Relaxed structures from a DFT study of Ir(C2H4)2(acac) adsorbed on Ir(111) precovered with 5.6 CO per nm²

They can include metastable forms and reference structures, such as a clean host or a free molecule. Learned potentials proposed many of the starting structures, and made any amorphous part.

A slab (C18H15Ir151O11), relaxed in rev-vdW-DF2 with the first 100 atoms held:
195
Lattice="13.643 0 0 -6.8215 11.8152 0 0 0 32.5" pbc="T T F"
Ir 1.364 0.788 6
Ir 4.093 0.788 6
Ir 6.821 0.788 6
Ir 9.55 0.788 6
Ir 12.279 0.788 6
Ir 0 3.151 6
Ir 2.729 3.151 6
Ir 5.457 3.151 6
Ir 8.186 3.151 6
Ir 10.914 3.151 6
Ir -1.364 5.514 6
Ir 1.364 5.514 6
Ir 4.093 5.514 6
Ir 6.822 5.514 6
Ir 9.55 5.514 6
Ir -2.729 7.877 6
Ir 0 7.877 6
Ir 2.729 7.877 6
Ir 5.457 7.877 6
Ir 8.186 7.877 6
Ir -4.093 10.24 6
Ir -1.364 10.24 6
Ir 1.364 10.24 6
Ir 4.093 10.24 6
Ir 6.822 10.24 6
Ir 0 0 8.228
Ir 2.729 0 8.228
Ir 5.457 0 8.228
Ir 8.186 0 8.228
Ir 10.914 0 8.228
Ir -1.364 2.363 8.228
Ir 1.364 2.363 8.228
Ir 4.093 2.363 8.228
Ir 6.822 2.363 8.228
Ir 9.55 2.363 8.228
Ir -2.729 4.726 8.228
Ir 0 4.726 8.228
Ir 2.729 4.726 8.228
Ir 5.457 4.726 8.228
Ir 8.186 4.726 8.228
Ir -4.093 7.089 8.228
Ir -1.364 7.089 8.228
Ir 1.364 7.089 8.228
Ir 4.093 7.089 8.228
Ir 6.821 7.089 8.228
Ir -5.457 9.452 8.228
Ir -2.729 9.452 8.228
Ir 0 9.452 8.228
Ir 2.729 9.452 8.228
Ir 5.457 9.452 8.228
Ir 0 1.575 10.456
Ir 2.729 1.575 10.456
Ir 5.457 1.575 10.456
Ir 8.186 1.575 10.456
Ir 10.914 1.575 10.456
Ir -1.364 3.938 10.456
Ir 1.364 3.938 10.456
Ir 4.093 3.938 10.456
Ir 6.822 3.938 10.456
Ir 9.55 3.938 10.456
Ir -2.729 6.301 10.456
Ir 0 6.301 10.456
Ir 2.729 6.301 10.456
Ir 5.457 6.301 10.456
Ir 8.186 6.301 10.456
Ir -4.093 8.665 10.456
Ir -1.364 8.665 10.456
Ir 1.364 8.665 10.456
Ir 4.093 8.665 10.456
Ir 6.821 8.665 10.456
Ir -5.457 11.027 10.456
Ir -2.729 11.027 10.456
Ir 0 11.027 10.456
Ir 2.729 11.027 10.456
Ir 5.457 11.027 10.456
Ir 1.364 0.788 12.684
Ir 4.093 0.788 12.684
Ir 6.821 0.788 12.684
Ir 9.55 0.788 12.684
Ir 12.279 0.788 12.684
Ir 0 3.151 12.684
Ir 2.729 3.151 12.684
Ir 5.457 3.151 12.684
Ir 8.186 3.151 12.684
Ir 10.914 3.151 12.684
Ir -1.364 5.514 12.684
Ir 1.364 5.514 12.684
Ir 4.093 5.514 12.684
Ir 6.822 5.514 12.684
Ir 9.55 5.514 12.684
Ir -2.729 7.877 12.684
Ir 0 7.877 12.684
Ir 2.729 7.877 12.684
Ir 5.457 7.877 12.684
Ir 8.186 7.877 12.684
Ir -4.093 10.24 12.684
Ir -1.364 10.24 12.684
Ir 1.364 10.24 12.684
Ir 4.093 10.24 12.684
Ir 6.822 10.24 12.684
Ir 0.008 0.011 14.906
Ir -1.349 2.362 14.889
Ir 4.083 2.353 14.895
Ir 6.812 2.357 14.891
Ir 9.547 2.366 14.887
Ir -2.732 4.745 14.899
Ir 0.013 4.715 14.884
Ir 2.723 4.725 14.894
Ir 5.454 4.74 14.902
Ir 8.174 4.732 14.914
Ir -4.088 7.08 14.916
Ir -1.371 7.082 14.896
Ir 1.38 7.102 14.894
Ir 4.098 7.107 14.914
Ir 6.808 7.092 14.887
Ir -5.463 9.465 14.885
Ir -2.725 9.462 14.888
Ir 0.002 9.462 14.94
Ir 5.444 9.458 14.884
Ir -1.379 11.804 14.916
Ir 1.362 11.804 14.903
Ir 4.093 11.81 14.884
Ir 2.714 0.003 14.952
Ir 1.364 2.363 14.963
Ir 2.715 9.465 14.962
Ir 5.471 1.598 17.046
Ir 8.193 1.615 17.041
Ir 10.9 1.628 17.033
Ir -1.373 3.961 17.044
Ir 4.091 3.954 17.039
Ir 0.003 6.284 17.021
Ir -4.118 8.653 17.025
Ir 6.818 8.656 17.028
Ir 5.455 11.036 17.033
Ir 6.804 3.896 17.147
Ir 9.57 3.941 17.086
Ir 2.775 6.294 17.052
Ir 8.183 6.309 17.087
Ir -1.376 8.632 17.064
Ir 5.512 6.286 17.219
Ir -0.06 1.599 17.292
Ir 2.761 1.606 17.286
Ir 1.364 4 17.311
Ir 1.359 8.616 17.295
Ir 4.134 8.656 17.279
Ir -5.504 10.982 17.297
Ir -2.738 10.998 17.269
Ir 0.001 11.05 17.265
Ir 2.765 11.1 17.292
Ir -2.706 6.306 17.357
H -1.691 8.313 19.031
C -0.264 1.576 19.122
C 2.917 1.729 19.116
C 1.335 4.346 19.119
O 7.724 6.385 19.119
C 1.239 8.283 19.102
C 4.173 8.877 19.105
C -5.774 10.677 19.097
C -2.804 10.767 19.095
C 0.062 11.069 19.102
C 2.949 11.578 19.069
C 6.32 4.369 19.187
C 6.4 5.878 19.201
C -2.083 7.235 19.161
H 5.269 4.08 19.36
Ir 9.543 5.258 19.472
H -4.109 7.919 19.547
H -1.526 4.2 19.575
H -1.253 6.689 19.634
H 10.832 2.933 19.929
C -3.36 7.19 19.908
H 5.836 1.846 20.013
C 7.164 3.53 20.02
C 11.143 3.977 20.027
O 9.891 0.093 20.175
O 1.141 8.051 20.235
O 4.147 9.078 20.246
O -5.957 10.458 20.221
O -2.858 10.592 20.24
O -0.381 1.574 20.275
O 3.016 1.818 20.269
O 8.385 3.749 20.297
O 1.303 4.574 20.257
O 0.106 11.039 20.261
H 4.665 6.306 20.444
C 5.748 6.487 20.427
H 5.944 7.562 20.478
C 6.547 2.344 20.689
H 7.311 1.639 21.031
H -3.271 7.258 21.004
C 10.725 4.727 21.162
H 6.193 6.024 21.327
H -2.283 5.531 21.54
H 5.967 2.699 21.559
H 10.083 4.259 21.914

A slab (C18H15Ir151O11), relaxed in rev-vdW-DF2 with the first 100 atoms held:
195
Lattice="13.643 0 0 -6.8215 11.8152 0 0 0 32.5" pbc="T T F"
Ir 1.364 0.788 6
Ir 4.093 0.788 6
Ir 6.821 0.788 6
Ir 9.55 0.788 6
Ir 12.279 0.788 6
Ir 0 3.151 6
Ir 2.729 3.151 6
Ir 5.457 3.151 6
Ir 8.186 3.151 6
Ir 10.914 3.151 6
Ir -1.364 5.514 6
Ir 1.364 5.514 6
Ir 4.093 5.514 6
Ir 6.822 5.514 6
Ir 9.55 5.514 6
Ir -2.729 7.877 6
Ir 0 7.877 6
Ir 2.729 7.877 6
Ir 5.457 7.877 6
Ir 8.186 7.877 6
Ir -4.093 10.24 6
Ir -1.364 10.24 6
Ir 1.364 10.24 6
Ir 4.093 10.24 6
Ir 6.822 10.24 6
Ir 0 0 8.228
Ir 2.729 0 8.228
Ir 5.457 0 8.228
Ir 8.186 0 8.228
Ir 10.914 0 8.228
Ir -1.364 2.363 8.228
Ir 1.364 2.363 8.228
Ir 4.093 2.363 8.228
Ir 6.822 2.363 8.228
Ir 9.55 2.363 8.228
Ir -2.729 4.726 8.228
Ir 0 4.726 8.228
Ir 2.729 4.726 8.228
Ir 5.457 4.726 8.228
Ir 8.186 4.726 8.228
Ir -4.093 7.089 8.228
Ir -1.364 7.089 8.228
Ir 1.364 7.089 8.228
Ir 4.093 7.089 8.228
Ir 6.821 7.089 8.228
Ir -5.457 9.452 8.228
Ir -2.729 9.452 8.228
Ir 0 9.452 8.228
Ir 2.729 9.452 8.228
Ir 5.457 9.452 8.228
Ir 0 1.575 10.456
Ir 2.729 1.575 10.456
Ir 5.457 1.575 10.456
Ir 8.186 1.575 10.456
Ir 10.914 1.575 10.456
Ir -1.364 3.938 10.456
Ir 1.364 3.938 10.456
Ir 4.093 3.938 10.456
Ir 6.822 3.938 10.456
Ir 9.55 3.938 10.456
Ir -2.729 6.301 10.456
Ir 0 6.301 10.456
Ir 2.729 6.301 10.456
Ir 5.457 6.301 10.456
Ir 8.186 6.301 10.456
Ir -4.093 8.665 10.456
Ir -1.364 8.665 10.456
Ir 1.364 8.665 10.456
Ir 4.093 8.665 10.456
Ir 6.821 8.665 10.456
Ir -5.457 11.027 10.456
Ir -2.729 11.027 10.456
Ir 0 11.027 10.456
Ir 2.729 11.027 10.456
Ir 5.457 11.027 10.456
Ir 1.364 0.788 12.684
Ir 4.093 0.788 12.684
Ir 6.821 0.788 12.684
Ir 9.55 0.788 12.684
Ir 12.279 0.788 12.684
Ir 0 3.151 12.684
Ir 2.729 3.151 12.684
Ir 5.457 3.151 12.684
Ir 8.186 3.151 12.684
Ir 10.914 3.151 12.684
Ir -1.364 5.514 12.684
Ir 1.364 5.514 12.684
Ir 4.093 5.514 12.684
Ir 6.822 5.514 12.684
Ir 9.55 5.514 12.684
Ir -2.729 7.877 12.684
Ir 0 7.877 12.684
Ir 2.729 7.877 12.684
Ir 5.457 7.877 12.684
Ir 8.186 7.877 12.684
Ir -4.093 10.24 12.684
Ir -1.364 10.24 12.684
Ir 1.364 10.24 12.684
Ir 4.093 10.24 12.684
Ir 6.822 10.24 12.684
Ir 2.724 0.02 14.931
Ir 5.456 0.011 14.897
Ir 8.188 0.001 14.894
Ir 10.923 0.013 14.936
Ir 1.364 2.341 14.909
Ir 12.274 2.34 14.905
Ir 4.105 2.354 14.922
Ir 6.817 2.374 14.908
Ir 9.553 2.357 14.893
Ir -2.722 4.73 14.881
Ir -0.001 4.72 14.888
Ir 2.734 4.719 14.898
Ir 5.474 4.71 14.9
Ir 8.179 4.726 14.89
Ir -4.083 7.093 14.879
Ir -1.374 7.102 14.89
Ir 1.357 7.087 14.92
Ir 4.084 7.087 14.898
Ir 6.825 7.101 14.893
Ir -2.727 9.464 14.898
Ir 0.002 9.455 14.925
Ir 2.718 9.456 14.89
Ir 5.472 9.457 14.917
Ir 8.169 9.461 14.912
Ir -6.816 11.812 14.973
Ir 8.186 1.623 17.041
Ir -1.382 3.943 17.028
Ir 1.375 3.95 17.04
Ir 9.555 3.979 17.044
Ir -0.012 6.258 17.047
Ir 5.425 6.294 17.04
Ir 8.236 6.305 17.042
Ir -4.089 8.643 17.031
Ir 4.068 8.641 17.037
Ir 4.087 3.984 17.058
Ir 1.375 8.597 17.14
Ir -2.696 11.006 17.056
Ir 2.696 10.987 17.135
Ir -2.696 6.291 17.207
Ir 2.71 6.289 17.176
Ir -1.395 8.688 17.155
Ir -0.012 11.002 17.168
Ir -0.013 1.613 17.275
Ir 2.745 1.61 17.275
Ir 5.484 1.575 17.28
Ir 10.859 1.612 17.288
Ir 6.835 3.993 17.308
Ir 6.814 8.597 17.303
Ir -5.42 11.001 17.293
Ir 5.416 10.998 17.259
C 1.354 11.181 18.66
C 5.719 1.498 19.107
C 10.54 1.823 19.096
C -0.1 1.859 19.1
C 2.838 1.853 19.1
C 6.957 4.259 19.126
O -0.448 6.168 19.053
C 6.873 8.253 19.111
C -5.2 10.878 19.116
C 5.252 10.917 19.098
C -1.788 6.656 19.155
C -1.849 8.159 19.209
H 4.262 7.163 19.352
H -2.891 8.471 19.391
Ir 1.47 7.101 19.524
H 3.03 9.32 19.683
O 1.39 11.325 19.839
H 1.03 4.47 19.897
H -2.431 4.834 20.139
C -0.984 8.908 20.126
H -2.214 10.665 20.095
O -0.166 2.017 20.247
O 2.9 2.017 20.246
O 10.316 1.969 20.223
C 3.549 7.272 20.17
O 6.911 8.013 20.246
O 5.888 1.47 20.252
O 7.036 4.456 20.266
C -2.513 5.922 20.269
H 10.065 6.195 20.281
O -5.056 10.798 20.265
O 5.16 10.875 20.252
H 2.772 4.788 20.398
C 1.74 5.14 20.39
C 2.872 8.484 20.365
O 0.189 8.597 20.449
C -1.574 10.11 20.799
H 3.73 6.602 21.013
H -2.074 6.194 21.247
H -0.789 10.761 21.197
H 2.487 8.761 21.35
C 1.257 6.033 21.383
H -2.224 9.767 21.622
H 0.202 6.008 21.66
H 1.924 6.414 22.161

A slab (C18H15Ir151O11), relaxed in rev-vdW-DF2 with the first 100 atoms held:
195
Lattice="13.643 0 0 -6.8215 11.8152 0 0 0 32.5" pbc="T T F"
Ir 1.364 0.788 6
Ir 4.093 0.788 6
Ir 6.821 0.788 6
Ir 9.55 0.788 6
Ir 12.279 0.788 6
Ir 0 3.151 6
Ir 2.729 3.151 6
Ir 5.457 3.151 6
Ir 8.186 3.151 6
Ir 10.914 3.151 6
Ir -1.364 5.514 6
Ir 1.364 5.514 6
Ir 4.093 5.514 6
Ir 6.822 5.514 6
Ir 9.55 5.514 6
Ir -2.729 7.877 6
Ir 0 7.877 6
Ir 2.729 7.877 6
Ir 5.457 7.877 6
Ir 8.186 7.877 6
Ir -4.093 10.24 6
Ir -1.364 10.24 6
Ir 1.364 10.24 6
Ir 4.093 10.24 6
Ir 6.822 10.24 6
Ir 0 0 8.228
Ir 2.729 0 8.228
Ir 5.457 0 8.228
Ir 8.186 0 8.228
Ir 10.914 0 8.228
Ir -1.364 2.363 8.228
Ir 1.364 2.363 8.228
Ir 4.093 2.363 8.228
Ir 6.822 2.363 8.228
Ir 9.55 2.363 8.228
Ir -2.729 4.726 8.228
Ir 0 4.726 8.228
Ir 2.729 4.726 8.228
Ir 5.457 4.726 8.228
Ir 8.186 4.726 8.228
Ir -4.093 7.089 8.228
Ir -1.364 7.089 8.228
Ir 1.364 7.089 8.228
Ir 4.093 7.089 8.228
Ir 6.821 7.089 8.228
Ir -5.457 9.452 8.228
Ir -2.729 9.452 8.228
Ir 0 9.452 8.228
Ir 2.729 9.452 8.228
Ir 5.457 9.452 8.228
Ir 0 1.575 10.456
Ir 2.729 1.575 10.456
Ir 5.457 1.575 10.456
Ir 8.186 1.575 10.456
Ir 10.914 1.575 10.456
Ir -1.364 3.938 10.456
Ir 1.364 3.938 10.456
Ir 4.093 3.938 10.456
Ir 6.822 3.938 10.456
Ir 9.55 3.938 10.456
Ir -2.729 6.301 10.456
Ir 0 6.301 10.456
Ir 2.729 6.301 10.456
Ir 5.457 6.301 10.456
Ir 8.186 6.301 10.456
Ir -4.093 8.665 10.456
Ir -1.364 8.665 10.456
Ir 1.364 8.665 10.456
Ir 4.093 8.665 10.456
Ir 6.821 8.665 10.456
Ir -5.457 11.027 10.456
Ir -2.729 11.027 10.456
Ir 0 11.027 10.456
Ir 2.729 11.027 10.456
Ir 5.457 11.027 10.456
Ir 1.364 0.788 12.684
Ir 4.093 0.788 12.684
Ir 6.821 0.788 12.684
Ir 9.55 0.788 12.684
Ir 12.279 0.788 12.684
Ir 0 3.151 12.684
Ir 2.729 3.151 12.684
Ir 5.457 3.151 12.684
Ir 8.186 3.151 12.684
Ir 10.914 3.151 12.684
Ir -1.364 5.514 12.684
Ir 1.364 5.514 12.684
Ir 4.093 5.514 12.684
Ir 6.822 5.514 12.684
Ir 9.55 5.514 12.684
Ir -2.729 7.877 12.684
Ir 0 7.877 12.684
Ir 2.729 7.877 12.684
Ir 5.457 7.877 12.684
Ir 8.186 7.877 12.684
Ir -4.093 10.24 12.684
Ir -1.364 10.24 12.684
Ir 1.364 10.24 12.684
Ir 4.093 10.24 12.684
Ir 6.822 10.24 12.684
Ir 2.72 0.022 14.928
Ir 5.456 0.015 14.897
Ir 8.188 0.002 14.888
Ir 10.921 0.017 14.933
Ir 1.362 2.345 14.908
Ir 12.278 2.344 14.903
Ir 4.1 2.358 14.919
Ir 6.817 2.367 14.921
Ir 9.552 2.353 14.899
Ir -2.725 4.729 14.882
Ir -0.001 4.723 14.889
Ir 2.734 4.722 14.898
Ir 5.475 4.711 14.901
Ir 8.181 4.721 14.89
Ir -4.083 7.092 14.88
Ir -1.375 7.101 14.888
Ir 1.359 7.088 14.918
Ir 4.086 7.085 14.898
Ir 6.825 7.1 14.894
Ir -2.731 9.464 14.896
Ir 0.002 9.45 14.918
Ir 2.719 9.454 14.883
Ir 5.473 9.457 14.916
Ir 8.168 9.462 14.911
Ir -6.817 11.813 14.974
Ir -1.378 3.951 17.028
Ir 1.375 3.96 17.041
Ir 9.555 3.979 17.049
Ir -0.009 6.264 17.05
Ir 5.431 6.289 17.04
Ir 8.237 6.304 17.043
Ir -4.092 8.646 17.03
Ir 4.064 8.649 17.033
Ir 8.187 1.594 17.094
Ir 4.084 3.991 17.058
Ir 1.372 8.62 17.131
Ir -1.393 8.7 17.148
Ir -2.706 11.012 17.055
Ir -0.027 11 17.131
Ir 2.716 10.981 17.115
Ir -2.691 6.291 17.209
Ir 2.703 6.3 17.184
Ir -0.012 1.618 17.275
Ir 2.738 1.615 17.275
Ir 5.462 1.586 17.28
Ir 10.879 1.624 17.282
Ir 6.84 3.989 17.3
Ir 6.817 8.597 17.3
Ir -5.422 11.004 17.293
Ir 5.419 11.003 17.268
C 1.36 11.68 18.511
C 5.642 1.56 19.114
C -0.094 1.87 19.101
C 2.801 1.881 19.098
C 10.596 1.887 19.091
C 6.985 4.258 19.119
O -0.426 6.209 19.061
C 6.89 8.248 19.106
C -5.213 10.888 19.117
C 5.246 10.915 19.105
C -1.776 6.672 19.157
H 4.213 7.658 19.22
C -1.871 8.174 19.197
H -2.92 8.466 19.371
Ir 1.471 7.203 19.525
O 1.381 11.741 19.711
H 1.145 4.559 19.907
H 2.733 9.556 19.907
H -2.284 10.697 20.014
H -2.391 4.845 20.147
C 3.542 7.547 20.079
C -1.023 8.961 20.091
O -0.158 2.033 20.247
O 2.842 2.063 20.242
O 10.403 2.074 20.217
O 6.935 8.005 20.241
O 5.772 1.568 20.264
O 7.084 4.455 20.256
C -2.486 5.932 20.275
H -3.555 6.192 20.294
O -5.078 10.815 20.268
O 5.15 10.868 20.258
H 2.88 4.952 20.373
C 1.834 5.261 20.387
O 0.153 8.674 20.429
C 2.746 8.629 20.481
C -1.621 10.181 20.726
H 3.878 6.797 20.8
H -0.837 10.859 21.08
H -2.043 6.21 21.249
C 1.339 6.132 21.393
H 2.408 8.726 21.515
H -2.247 9.863 21.578
H 0.293 6.066 21.699
H 2.014 6.533 22.153

A slab (C18H15Ir151O11), relaxed in rev-vdW-DF2 with the first 100 atoms held:
195
Lattice="13.643 0 0 -6.8215 11.8152 0 0 0 32.5" pbc="T T F"
Ir 1.364 0.788 6
Ir 4.093 0.788 6
Ir 6.821 0.788 6
Ir 9.55 0.788 6
Ir 12.279 0.788 6
Ir 0 3.151 6
Ir 2.729 3.151 6
Ir 5.457 3.151 6
Ir 8.186 3.151 6
Ir 10.914 3.151 6
Ir -1.364 5.514 6
Ir 1.364 5.514 6
Ir 4.093 5.514 6
Ir 6.822 5.514 6
Ir 9.55 5.514 6
Ir -2.729 7.877 6
Ir 0 7.877 6
Ir 2.729 7.877 6
Ir 5.457 7.877 6
Ir 8.186 7.877 6
Ir -4.093 10.24 6
Ir -1.364 10.24 6
Ir 1.364 10.24 6
Ir 4.093 10.24 6
Ir 6.822 10.24 6
Ir 0 0 8.228
Ir 2.729 0 8.228
Ir 5.457 0 8.228
Ir 8.186 0 8.228
Ir 10.914 0 8.228
Ir -1.364 2.363 8.228
Ir 1.364 2.363 8.228
Ir 4.093 2.363 8.228
Ir 6.822 2.363 8.228
Ir 9.55 2.363 8.228
Ir -2.729 4.726 8.228
Ir 0 4.726 8.228
Ir 2.729 4.726 8.228
Ir 5.457 4.726 8.228
Ir 8.186 4.726 8.228
Ir -4.093 7.089 8.228
Ir -1.364 7.089 8.228
Ir 1.364 7.089 8.228
Ir 4.093 7.089 8.228
Ir 6.821 7.089 8.228
Ir -5.457 9.452 8.228
Ir -2.729 9.452 8.228
Ir 0 9.452 8.228
Ir 2.729 9.452 8.228
Ir 5.457 9.452 8.228
Ir 0 1.575 10.456
Ir 2.729 1.575 10.456
Ir 5.457 1.575 10.456
Ir 8.186 1.575 10.456
Ir 10.914 1.575 10.456
Ir -1.364 3.938 10.456
Ir 1.364 3.938 10.456
Ir 4.093 3.938 10.456
Ir 6.822 3.938 10.456
Ir 9.55 3.938 10.456
Ir -2.729 6.301 10.456
Ir 0 6.301 10.456
Ir 2.729 6.301 10.456
Ir 5.457 6.301 10.456
Ir 8.186 6.301 10.456
Ir -4.093 8.665 10.456
Ir -1.364 8.665 10.456
Ir 1.364 8.665 10.456
Ir 4.093 8.665 10.456
Ir 6.821 8.665 10.456
Ir -5.457 11.027 10.456
Ir -2.729 11.027 10.456
Ir 0 11.027 10.456
Ir 2.729 11.027 10.456
Ir 5.457 11.027 10.456
Ir 1.364 0.788 12.684
Ir 4.093 0.788 12.684
Ir 6.821 0.788 12.684
Ir 9.55 0.788 12.684
Ir 12.279 0.788 12.684
Ir 0 3.151 12.684
Ir 2.729 3.151 12.684
Ir 5.457 3.151 12.684
Ir 8.186 3.151 12.684
Ir 10.914 3.151 12.684
Ir -1.364 5.514 12.684
Ir 1.364 5.514 12.684
Ir 4.093 5.514 12.684
Ir 6.822 5.514 12.684
Ir 9.55 5.514 12.684
Ir -2.729 7.877 12.684
Ir 0 7.877 12.684
Ir 2.729 7.877 12.684
Ir 5.457 7.877 12.684
Ir 8.186 7.877 12.684
Ir -4.093 10.24 12.684
Ir -1.364 10.24 12.684
Ir 1.364 10.24 12.684
Ir 4.093 10.24 12.684
Ir 6.822 10.24 12.684
Ir 2.72 0.025 14.927
Ir 5.454 0.015 14.901
Ir 8.188 0.006 14.892
Ir 10.922 0.023 14.936
Ir 1.362 2.349 14.904
Ir 12.281 2.348 14.895
Ir 4.101 2.36 14.913
Ir 6.828 2.367 14.949
Ir 9.539 2.357 14.915
Ir -0.001 4.727 14.887
Ir 2.734 4.724 14.897
Ir 5.472 4.712 14.899
Ir 8.181 4.715 14.896
Ir 10.912 4.724 14.884
Ir -4.083 7.089 14.881
Ir -1.376 7.1 14.884
Ir 1.36 7.092 14.916
Ir 4.087 7.083 14.894
Ir 6.826 7.099 14.895
Ir -0.01 9.449 14.909
Ir -2.736 9.463 14.895
Ir 2.729 9.456 14.883
Ir 5.476 9.458 14.918
Ir 8.168 9.461 14.909
Ir -6.819 11.813 14.971
Ir -1.368 3.956 17.025
Ir 1.372 3.968 17.04
Ir -0.009 6.271 17.049
Ir 5.426 6.288 17.039
Ir 8.238 6.3 17.047
Ir -4.094 8.645 17.028
Ir 4.066 8.645 17.029
Ir 4.082 3.995 17.057
Ir 9.562 3.994 17.058
Ir -1.391 8.704 17.147
Ir 1.368 8.663 17.147
Ir -2.714 11.009 17.052
Ir -0.001 10.985 17.059
Ir 2.696 10.966 17.054
Ir -2.687 6.292 17.212
Ir 2.696 6.309 17.184
Ir 8.187 1.531 17.265
Ir -0.006 1.612 17.266
Ir 2.734 1.615 17.265
Ir 5.451 1.563 17.264
Ir 10.898 1.612 17.256
Ir 6.833 3.996 17.298
Ir 6.814 8.596 17.301
Ir -5.424 11 17.291
Ir 5.412 10.998 17.285
C 8.245 1.048 19.051
C 5.495 1.561 19.106
C -0.039 1.807 19.1
C 2.76 1.943 19.081
C 10.804 2.052 19.05
C 6.941 4.26 19.119
O -0.419 6.232 19.064
C 6.89 8.247 19.107
C -5.209 10.887 19.115
C 5.238 10.918 19.117
C -1.774 6.684 19.159
H 4.192 7.76 19.198
C -1.885 8.184 19.191
H -2.939 8.464 19.357
Ir 1.462 7.255 19.521
H 1.17 4.611 19.934
H 2.679 9.632 19.866
H -2.3 10.726 19.969
C 3.525 7.642 20.061
C -1.052 8.987 20.083
O 8.285 0.695 20.155
O 2.775 2.166 20.218
O 10.725 2.349 20.169
H -2.362 4.863 20.176
O 6.933 8.005 20.242
O 5.543 1.588 20.263
O -0.065 1.918 20.253
O 7.019 4.436 20.263
C -2.474 5.949 20.286
H -3.546 6.194 20.299
O -5.07 10.818 20.265
O 5.134 10.879 20.271
H 2.901 5.032 20.39
C 1.851 5.325 20.407
O 0.128 8.721 20.423
C 2.712 8.713 20.457
C -1.671 10.202 20.706
H 3.882 6.907 20.787
H -0.903 10.875 21.101
H -2.037 6.25 21.256
C 1.348 6.201 21.403
H 2.379 8.818 21.492
H -2.337 9.883 21.526
H 0.303 6.126 21.713
H 2.021 6.62 22.156
